Calculated properties

We ran DFT-HSE06 on Pb3SnSe3S in Cm (remark: doubtful: it includes the strain energy of another functional's geometry) and found that its enthalpy of mixing ΔH_mix from the C2/m end members Pb3SnS4 and Pb3SnSe4 is 2.170 meV atom⁻¹.

When Pb3SnSe2S2 in C2/m is calculated with WC (remark: doubtful: it includes the strain energy of another functional's geometry), the enthalpy of mixing ΔH_mix from the C2/m end members Pb3SnS4 and Pb3SnSe4 is 6.487 meV atom⁻¹.